DFT results

Q: What does ωB97X-D3(BJ) give for AlF<sub>3</sub> + SiHCl<sub>3</sub> → Al(SiCl<sub>3</sub>)F<sub>2</sub> + HF (silylation, gas phase)?
A: The Al-Si distance (new bond in the first product) is 2.41 Å, the Al-Si Mayer bond order (new bond in the first product) is 0.88, the Hirshfeld charge on the Al in the first product is 0.64 e, the H-F distance (new bond in the second product) is 0.93 Å and the H-F Mayer bond order (new bond in the second product) is 0.97.

Task: estimate the LAK on r2SCAN geometries result for a Zn atom (bonded to 4 O; 3.66 Å from the defect) at an O vacancy (charge +2; the missing O was bonded to 1 In and 2 Ga; nearest metals Ga at 2.4 Å, Zn at 2.7 Å, Ga at 2.7 Å, In at 2.8 Å and Zn at 2.8 Å) in InGaZnO<sub>4</sub> (amorphous, quench rate = 3 K/ps) (remark: such values missed their lab check; a learned potential made the glass).
Answer: quadrupole coupling C_Q of ⁶⁷Zn 22.2 MHz

Q: What does r2SCAN meta-GGA give for W substituting for Zr at the I2 intrinsic stacking fault on (0001) in zirconium (Zr) (P6<sub>3</sub>/mmc) (remark: this method missed its lab check; a lower structure may be missing)?
A: The change in the fault energy per 1% of sites (estimated for a dilute random solution) is -18.1 mJ/m².

Task: estimate the optB86b-vdW result for a bilayer of H-WSTe (Te-W-S from the bottom) on MoSe2 midway between AbA BcB and AbA CaC stacking (sites lettered from the bottom, anions in capitals, strained to a common lattice) (remark: not checked against measurements).
Answer: electrostatic potential step (vacuum above minus below) -1255.2 mV

Task: estimate the RPBE//r2SCAN+rVV10 result for initially bare m-HfO<sub>2</sub>(-111) after adsorption of 6.9 HF/nm² (1.31 nm² cell) (remark: a rebuilt layer, which a real surface needn't reach).
Answer: shift of the vacuum level from the unmodified surface (against the potential deep in the slab) 0.44 eV

Task: estimate the harmonic transition-state theory on RPBE//rev-vdW-DF2 result for the elementary step Ti(NH<sub>3</sub>)Cl* → Ti(NH<sub>3</sub>)* + Cl* at the N/Ti-terminated (100) surface of TiN.
Answer: log10 of the forward rate constant in s⁻¹ (200 °C) 2.0, log10 of the forward rate constant in s⁻¹ (300 °C) 4.1 and log10 of the forward rate constant in s⁻¹ (400 °C) 5.6

Task: estimate the r2SCAN+rVV10 result for tin-alloyed rutile TiO<sub>2</sub> containing 7 Sn in place of Ti per 8 formula units (one quasi-random cell, stress-free, space group Immm) (remark: not checked against measurements).
Answer: effective coordination number of Ti 6, largest displacement of Ti from its ideal site 0.00 Å and largest displacement of O from its ideal site 0.08 Å

Task: estimate the rev-vdW-DF2//r2SCAN+rVV10 result for the reaction Si2H6(g) → Si2H5* + H* (dissociative adsorption) at the two atoms of one dimer (bare Si and bare Si) on bare Si(001)-2×1 surface with one Sn atom buried just below the reaction site (2.36 nm² cell) (remark: not checked against measurements).
Answer: adsorption energy before reaction (negative if bound) -0.56 eV and reaction energy (from the separated reactants to the product) -2.21 eV

Q: What does r2SCAN+rVV10 give for an O atom (in C2H3O2; bonded to C, and to Zr of the surface; one of 2 alike) of reacted acetic acid (split into C2H3O2 (on Zr) and H (on O)) on bare (-111) surface of monoclinic ZrO<sub>2</sub> (coverage 0.75 per nm²) (remark: other products may be lower)?
A: The bond length O-C is 1.27 Å, the bond length O-Zr (to the surface) is 2.19 Å and the height above the adsorbate-free surface's top heavy atom is 0.7 Å.

Q: What does HISS give for O vacancy with 2 added H atoms near the amorphous Al<sub>2</sub>O<sub>3</sub>/amorphous InGaZnO<sub>4</sub> interface (5.1 Å into the amorphous Al2O3 from interface 2) (remark: one site in one model; shallow levels aren't counted; the passivant doesn't stay bonded at the defect; includes a wider rearrangement of the stack)?
A: The stable charge with the Fermi level at the VBM of amorphous InGaZnO4 is 4 e and the stable charge with the Fermi level at the CBM of amorphous InGaZnO4 is 2 e.

Task: estimate the scalar-relativistic LDA result for the isolated neutral Ni–I diatomic system (lowest electronic state found, classical scattering by the repulsive part of the potential, by centre-of-mass energy) (remark: not checked against measurements).
Answer: momentum-transfer cross section (at 100 eV) 4.24 Å², momentum-transfer cross section (at 300 eV) 2.76 Å², momentum-transfer cross section (at 1000 eV) 1.54 Å² and momentum-transfer cross section (at 3000 eV) 0.815 Å²

Q: What does CCSD(T)//ωB97X-D3(BJ) give for the gas-phase dissociative electron attachment e⁻ + GaEt2Cl → GaEt2⁻ + Cl (remark: not checked against measurements)?
A: The thermochemical threshold energy at 0 K is 3.62 eV.

Task: estimate the r2SCAN meta-GGA result for an ordered alloy formed by replacing 1 out of every 16 Si atoms with B in silicon (Si) (Fd-3m) (neutral Si15B cell of symmetry F-43m, in tension along [111], other stresses relaxed).
Answer: true tensile stress (at 1% tensile strain) 1.67 GPa, true tensile stress (at 2.5% tensile strain) 4.14 GPa, true tensile stress (at 5% tensile strain) 8.35 GPa, true tensile stress (at 7.5% tensile strain) 12.4 GPa, true tensile stress (at 10% tensile strain) 16.0 GPa and true tensile stress (at 12.5% tensile strain) 18.9 GPa

Q: What does ωB97M-V//PBE0-D3(BJ) give for the gas-phase reaction Co(acnac)2 → Co(acnac) + acnac (acnac: 4-methylamino-3-penten-2-onato) (remark: not checked against measurements; a ground state's spin is unsure)?
A: The bond dissociation enthalpy at 298 K is 427.0 kJ/mol, the Gibbs energy of reaction at 298 K and 1 bar is 365 kJ/mol, the Gibbs energy of reaction at 500 K and 1 bar is 321 kJ/mol and the Gibbs energy of reaction at 700 K and 1 bar is 278 kJ/mol.

Q: What does B3LYP-D4/C-PCM with 12 explicit outer waters give for aqueous [RuF(H2O)5]³⁺ (octahedral, triplet)?
A: The mean bond length from Ru to F is 1.878 Å, the mean bond length from Ru to water is 2.006 Å, the number of hydrogen bonds donated to the outer waters is 10 and the number of hydrogen bonds accepted from the outer waters is 0.00.

Q: What does transition-state theory on r2SCAN+rVV10 give for MoCl5 adsorbed on a full inhibitor layer of acetic acid (bound by AcOH → C2H3O2* + H*; 3.2 per nm²) on bare C54-TiSi2(001) (1.57 nm² cell) (remark: not checked against measurements; the slab has a lower form; with estimated vibrations)?
A: The Arrhenius activation energy of molecular desorption (400 °C) is 1.68 eV, the log10 of the prefactor of molecular desorption in s⁻¹ (400 °C) is 19.4, the log10 of the rate constant of molecular desorption in s⁻¹ (250 °C) is 3.2, the log10 of the rate constant of molecular desorption in s⁻¹ (400 °C) is 6.8 and the log10 of the rate constant of molecular desorption in s⁻¹ (550 °C) is 9.1.

Task: estimate the HSE06 hybrid DFT result for N_O in amorphous In-Zn oxide (In:Zn = 5:1) (at an O site originally bonded to Zn at 2.04 Å, In at 2.27 Å, In at 2.32 Å, In at 2.43 Å, In at 2.53 Å, Fermi level at the conduction band minimum, against ½N2 and ½O2) (remark: a learned potential made the glass; not checked against measurements, and a related check on crystals missed; a single hole may be bound too weakly; one site in one model).
Answer: formation energy (charge 0) 4.54 eV

Task: estimate the r2SCAN+rVV10 result for a surface Mo atom (bonded to O, H and 10 Mo; 1.2 Å below the adsorbate-free surface's top heavy atom; one of 2 alike) beside the adsorbed product of the step H2 → H* + H* (H2 dissociates at a bond to H) on Mo(110), with half a layer of O in threefold hollows (2×1) (coverage 0.89 per nm²) (remark: the product may have lower forms).
Answer: bond length Mo-O 2.04 Å, bond length Mo-H 2.07 Å, shortest bond length Mo-Mo 2.61 Å and longest bond length Mo-Mo 3.20 Å

Q: What does transition-state theory on HSE06-D3(BJ)//r2SCAN+rVV10 give for the reaction Cl* + H* → HCl(g) (recombinative desorption) at the two atoms of one dimer (Ge-Cl and Ge-H) on clean Ge(001)-(2×1) apart from the reaction site (2.56 nm² cell) (remark: r2SCAN+rVV10 missed its lab check on barriers; the products lie above the transition state)?
A: The log10 of the rate constant of crossing the barrier in s⁻¹ (300 °C) is -0.8, the log10 of the rate constant of crossing the barrier in s⁻¹ (400 °C) is 1.3 and the log10 of the rate constant of crossing the barrier in s⁻¹ (500 °C) is 2.8.

Q: What does LAK on r2SCAN geometries give for an O atom (bonded to 3 Ga; 2.87 Å from the defect) at interstitial H (charge -1; as H on metal; nearest metals Ga at 1.5 Å, Ga at 1.9 Å, Ga at 3.1 Å, Ga at 3.6 Å and In at 3.8 Å) in amorphous In-Ga-Zn oxide (In:Ga:Zn = 2:3:1) (remark: such values missed their lab check; a learned potential made the glass; usually not the lowest form at this charge; includes a lasting rearrangement of the glass)?
A: The quadrupole coupling C_Q of ¹⁷O is 5.06 MHz.

Q: What does PBE0-D3(BJ)/SMD//B3LYP-D4 give for Si-Si scission by NH<sub>2</sub>O⁻(aq) (Si model cluster: Si(OH)<sub>3</sub>-SiH<sub>3</sub>) (3 further explicit waters, etchant at 1 mol/L, associative path) (remark: this method missed its lab check)?
A: The Gibbs energy of the product complex relative to the separated reactants (25 °C) is -98.3 kJ/mol.

Task: estimate the B2GP-PLYP-D3(BJ)//ωB97X-D3(BJ) result for the gas-phase dissociation Re(OMe) → Re + OCH3 (remark: not checked against measurements).
Answer: bond dissociation energy at 0 K 2.88 eV

Task: estimate the DFT (PBEsol) result for wurtzite AlN co-doped with Li (16.7% of cation sites) and V (16.7% of cation sites) (stress-free, one quasi-random Al32Li8V8N48 cell) (remark: not checked against measurements).
Answer: lattice constant a 3.161 Å and lattice constant c 4.928 Å

Task: estimate the RPBE on rescaled r2SCAN geometries result for a neutral vacant aluminum site in titanium aluminide (TiAl) (P4/mmm) (removed Al referred to the pure element) (remark: not checked against measurements; run without spin, though r2SCAN would give the crystal moments).
Answer: defect formation energy 2.72 eV